Calculated properties

Within GGA-PBEsol, BiYO4 (space group P2/c, monoclinic) is found to have a volume of 13 Å³ per atom.